DFT results

Formula	Case	Method	Remark	Bond length Hf-O [Å]	Shortest bond length Hf-I [Å]	Longest bond length Hf-I [Å]	Shortest bond length Hf-O (to the surface) [Å]	Longest bond length Hf-O (to the surface) [Å]	Height above the adsorbate-free surface's top heavy atom [Å]
hydroxylated monoclinic HfO2(-111), with 2.3 terminal OH and 2.3 bridging OH per nm²	Hf atom (in HHfI2O; bonded to O and 2 I, and to 3 O of the surface) of the adsorbed product of the step O-HfI3* + H2O → O-HfI2(OH)* + HI (earlier: HfI4 binds at O-H and loses I as HI), coverage 0.76 per nm²	r2SCAN+rVV10	the product may have lower forms	2.13	2.75	3.07	2.01	2.13	0.5